LDA run on keatite (silica), Zn_Si center (site 1 of 2), 1 in every 12 substituted finished: net spin moment of the cell = 2 μB, largest spin moment on one atom = 0.364 μB
r²SCAN run on K2CuNiF6 in I4/mmm, Pb_Cu center, 1 in every 4 substituted (remark: doubtful) finished: net spin moment of the cell = 9 μB, largest spin moment on one atom = 1.740 μB
r2SCAN+D3(BJ)-ATM run on Sn2Pt2S7Se in Pm, Cl substituting for S (site 7 of 7), 1 in 14 finished: net spin moment of the cell = 1 μB, largest spin moment on one atom = 0.406 μB
EV93 run on LaTl2P2S7 in C2/m, V_P⁰ center (next to 4 S), 24-atom supercell (remark: doubtful) finished: net spin moment of the cell = 0.332 μB, largest spin moment on one atom = 0.096 μB
r2SCAN+rVV10 run on Ca2IrNiO6 in C2/m, Pd_Ir center, 1 in every 4 substituted finished: net spin moment of the cell = 13 μB, largest spin moment on one atom = 1.618 μB
HSE06 run on Cs2SCl4Br2 in I4/mmm, Se substituting for Br, 1 in 8 finished: net spin moment of the cell = 1 μB, largest spin moment on one atom = 0.489 μB
PBEsol run on CdInAlSe4 in I-4, Cl_Se center, 1 in every 20 substituted (remark: doubtful) finished: net spin moment of the cell = 0.250 μB, largest spin moment on one atom = 0.060 μB
rVV10 run on VW2TaS8 in P3m1, Vac_S⁰ center (site 2 of 8), 36-atom supercell (remark: doubtful) finished: net spin moment of the cell = 1.402 μB
vdW-DF-cx run on K2GeF6 (potassium hexafluorogermanate) in P-3m1, V_K⁰ center, 27-atom supercell finished: net spin moment of the cell = 1 μB, largest spin moment on one atom = 0.065 μB
MS1 run on Al2TaNbO8 in Cm, N substituting for O (site 8 of 8), 12.5% N finished: net spin moment of the cell = 1 μB, largest spin moment on one atom = 0.525 μB
PBEsol run on wolframite-type nickel molybdate, Te_Mo center, 1 in every 4 substituted (remark: not the ground state) finished: net spin moment of the cell = 8 μB, largest spin moment on one atom = 1.506 μB
HSE06 run on TaMo2CrN2 in P4mm, O_N center (next to 4 Cr, 1 Mo and 1 Ta), 1 in every 8 substituted (remark: doubtful) finished: net spin moment of the cell = 9.891 μB, largest spin moment on one atom = 3.017 μB
LAK run on Ruddlesden-Popper Ba2SnO4 in I4/mmm, Mo substituting for Sn, 1 in 5 finished: net spin moment of the cell = 2 μB, largest spin moment on one atom = 1.662 μB
Hartree-Fock run on InMnGaF6 in P312, F_i⁰ center, 27-atom supercell finished: net spin moment of the cell = 14 μB, largest spin moment on one atom = 4.551 μB
PBEsol run on mullite-type Bi2Al4O9, As_O center (site 3 of 4), 1 in every 18 substituted finished: net spin moment of the cell = 1 μB, largest spin moment on one atom = 0.394 μB
MS-B86bl run on Sr2YSbO6 in P21/c, Cl substituting for O (site 3 of 3), 1 in 24 finished: net spin moment of the cell = 0.999 μB, largest spin moment on one atom = 0.279 μB